Computed values

Ag(111) on Mo2C(101) (ζ-Fe2N structure) by r²SCAN+rVV10 => spacing 2.05 Å
Sb(0001) coating on YF<sub>3</sub>(111) by r²SCAN+rVV10 => spacing 2.29 Å
Pt(111) on KCl(001) (rock salt structure) by r²SCAN+rVV10 => spacing 2.67 Å
Re(0001) coating on anatase-type TiO<sub>2</sub>(001) by r²SCAN+rVV10 => spacing 1.43 Å
Pt(001) coating on Hf-terminated SrHfO<sub>3</sub>(101) by r²SCAN+rVV10 => spacing 2.16 Å
Bi(0001) on Y2Si2O7(111) (thortveitite structure) by r²SCAN+rVV10 => spacing 2.58 Å
Ta(110) coating on Sr<sub>2</sub>TiO<sub>4</sub>(001) by r²SCAN+rVV10 => spacing 2.31 Å
Cd(0001) coating on baddeleyite-type HfO<sub>2</sub>(111) by r²SCAN+rVV10 => spacing 2.33 Å
Cr(110) on LiNbO3(11−20) (lithium niobate structure) by r²SCAN+rVV10 => spacing 1.29 Å
Ag(001) coating on LaInO<sub>3</sub>(100) by r²SCAN+rVV10 => spacing 1.99 Å
TiN(001) coating on BaO-terminated BaZrO<sub>3</sub>(001) by r²SCAN+rVV10 => spacing 2.45 Å
TiN(001) on ZnO(11−20) (wurtzite structure) by r²SCAN+rVV10 => spacing 2.03 Å
Ir(111) coating on LaInO<sub>3</sub>(001) by r²SCAN+rVV10 => spacing 1.74 Å
Rh(111) on MgTiO3(0001) (ilmenite structure) by r²SCAN+rVV10 => spacing 2.22 Å
Cu(001) on SiO2(0001) (quartz structure) by r²SCAN+rVV10 => spacing 2.91 Å
Ag(001) coating on Ti-terminated PbTiO<sub>3</sub>(100) by r²SCAN+rVV10 => spacing 2.40 Å
Mo(110) coating on polar orthorhombic hafnia-type ZrO<sub>2</sub>(210) by r²SCAN+rVV10 => spacing 1.89 Å
Au(001) coating on PbF<sub>2</sub>(111) by r²SCAN+rVV10 => spacing 2.44 Å
Ni(111) coating on corundum-type Al<sub>2</sub>O<sub>3</sub>(0001) by r²SCAN+rVV10 => spacing 1.93 Å
Sn(100) coating on ZnO(10−10) by r²SCAN+rVV10 => spacing 2.24 Å
TiN(001) coating on Ta<sub>2</sub>O<sub>5</sub>(110) by r²SCAN+rVV10 => spacing 2.03 Å
Ni(111) coating on polar orthorhombic hafnia-type HfO<sub>2</sub>(110) by r²SCAN+rVV10 => spacing 1.84 Å
Cr(110) on SrHfO3(001) (orthorhombic perovskite structure) by r²SCAN+rVV10 => spacing 1.40 Å
Pt(001) coating on BaO(001) by r²SCAN+rVV10 => spacing 2.54 Å